Computed values

Q: What does LDA give for rhombohedral BCd2Cl2CsO3 in #155?
A: The hole mass (harmonic mean over directions) is 2.021 m_e, the shear modulus (Hill average) is 8.06 GPa, the Young's modulus (Hill average) is 22.04 GPa, the elastic constant C11 is 65.78 GPa, the elastic constant C12 is 32.91 GPa and the elastic constant C13 is 20.73 GPa.

Q: What does PET-MAD-S 1.6 (machine-learned potential) give for tetragonal HfPd2Si4V in #123?
A: The lowest optical phonon at the zone centre (negative if imaginary) is 47.56 cm⁻¹.

Task: estimate the r2SCAN result for orthorhombic MoTa5 in #65.
Answer: volume 17.6 Å³ per atom

Q: What does PET-MAD-S 1.6 (machine-learned potential) give for tetragonal AuPtTi in #129?
A: The bulk modulus is 161 GPa.

Task: estimate the mBEEF result for monoclinic ordered Ba0.5Sr0.25Ca0.25CO3 in #6.
Answer: volume 14.5 Å³ per atom

Task: estimate the PBEsol result for BaAsO3 in Fm-3m.
Answer: volume 12.9 Å³ per atom

Task: estimate the r2SCAN+D4 result for CsAlSeS in Ama2 (remark: doubtful: it includes the strain energy of another functional's geometry).
Answer: energy of mixing from CsAlS2 and CsAlSe2 in the Ama2 structure -8.364 meV/atom

Q: What does r2SCAN give for Cu10SnGe in C2/m (at 1.5 GPa)?
A: The volume is 12.5 Å³ per atom.

Task: estimate the HSE06 result for L12 Rh3V (+2.4% uniaxial strain along [001], other dimensions held) (remark: without LO-TO splitting).
Answer: top optical phonon 239 cm⁻¹

Task: estimate the PET-OMat-S (machine-learned potential) result for orthorhombic B8CaNb2Zr in #71 (remark: without LO-TO splitting).
Answer: top optical phonon 769 cm⁻¹

Q: What does DD-PBE0 give for monoclinic H3LiS2 in #12?
A: The computed band gap is 6.55 eV.

Q: What does GAM give for tetragonal ordered Hg0.75Zn0.25Se in #121?
A: The lowest optical phonon at the zone centre (negative if imaginary) is 24.49 cm⁻¹.

Task: estimate the PBEsol+D3(BJ) result for Hg2Zn3S3Te2 in R3m.
Answer: computed band gap 0.00 eV

Task: estimate the HSE06 result for tetragonal HgRuZr2 in #123.
Answer: density of states within about 0.2 eV of the Fermi level 0.460 states/eV per atom, mean Fermi velocity 3.599 10⁵ m/s, shear modulus (Hill average) 51.57 GPa, Young's modulus (Hill average) 138.4 GPa, elastic constant C11 248.5 GPa and elastic constant C12 85.84 GPa

Task: estimate the GW (G₀W₀@r2SCAN) result for trigonal Br6CdCsSc in #149.
Answer: computed band gap 5.75 eV

Q: What does r2SCAN+SOC give for orthorhombic ordered In0.8Ga0.2P0.8As0.2 in #44?
A: The energy of formation is -0.39 eV per atom.

Task: estimate the EV93 result for trigonal GeMgS3Sn in #156.
Answer: hole mass (harmonic mean over directions) 0.246 m_e

Task: estimate the optB88-vdW result for rhombohedral BaISbSr in #160.
Answer: elastic constant C13 16.14 GPa, elastic constant C33 33.34 GPa, elastic constant C44 16.04 GPa, Poisson's ratio (Hill average) 0.254, longitudinal speed of sound in a polycrystal 3.079 km/s and transverse speed of sound in a polycrystal 1.768 km/s

Q: What does r2SCAN give for rhombohedral Ga6InP7 in #160?
A: The hole mass (harmonic mean over directions) is 0.336 m_e.

Task: estimate the rSCAN result for trigonal F6SrW in #149.
Answer: computed band gap 0.00 eV

Q: What does r2SCAN give for orthorhombic InNi2Sn in #63?
A: The density is 9.500 g/cm³, the mean distance to the nearest neighbour is 2.640 Å, the lattice constant a is 6.357 Å, the lattice constant b is 8.759 Å, the lattice constant c is 4.406 Å and the mean distance from the In site to its 14 nearest neighbours is 2.905 Å.

Q: What does PET-MAD-S 1.6 (machine-learned potential) give for orthorhombic Cu2HgS2SnTe2 in #42 (remark: without LO-TO splitting)?
A: The top optical phonon is 282 cm⁻¹.

Q: What does PBEsol give for TaV2 Laves phase in #227 (-3% uniaxial strain along [110])?
A: The lowest optical phonon at the zone centre (negative if imaginary) is 155.7 cm⁻¹.

Task: estimate the PET-OMat-S (machine-learned potential) result for tetragonal Ge3Ru2 (remark: without LO-TO splitting).
Answer: top optical phonon 313 cm⁻¹

Task: estimate the PET-MAD-S 1.6 (machine-learned potential) result for rhombohedral AuClCs2 in #160.
Answer: energy of formation -1.25 eV per atom

Task: estimate the PBEsol result for tetragonal GaO2ScSe in #99 (remark: doubtful).
Answer: mean electronic relative permittivity 6.298 and long-wavelength refractive index (mean over directions) 2.510

Task: estimate the DD-r2SCANH result for monoclinic Cl2HgS2Sb2 in #12.
Answer: computed smallest direct gap 2.120 eV

Q: What does MACE-MPA-0 (machine-learned potential) give for rhombohedral ordered Cd0.5Zn0.5In2O4 in #160?
A: The elastic constant C44 is 36.18 GPa, the Poisson's ratio (Hill average) is 0.352, the longitudinal speed of sound in a polycrystal is 5.361 km/s, the transverse speed of sound in a polycrystal is 2.563 km/s and the elastic Debye temperature is 357.5 K.

Task: estimate the HSE06 result for PdCu6Ge in P-6m2.
Answer: computed band gap 0.00 eV

Task: estimate the SCAN+rVV10 result for tetragonal CInLaTi2 in #123 (on the lattice of LaTi2AlC).
Answer: net moment 0.27 μB per atom

Task: estimate the PBEsol result for monoclinic MgSe7Y4 in #8.
Answer: computed smallest direct gap 1.082 eV

Q: What does PET-OMat-S (machine-learned potential) give for cubic RhTi3 in #221?
A: The lowest optical phonon at the zone centre (negative if imaginary) is 111.7 cm⁻¹.